DFT results

crystal, symmetry, functional, result
Hf1 Mn1 Si1, No. 62, r²SCAN, C44 119 GPa; C55 108 GPa; C66 133 GPa
α-titanium nitride bromide, -, r²SCAN+rVV10, C11 197 GPa; C12 56.8 GPa; C13 11.5 GPa; C22 201 GPa; C23 15.3 GPa; C33 35.4 GPa
Fe2Pd4Au3, C2/m, r²SCAN, C11 247 GPa; C12 139 GPa; C13 144 GPa; C22 223 GPa; C23 142 GPa; C33 203 GPa
Ac1 C2 Cs1 O6, No. 15, r²SCAN, C46 -0.5 GPa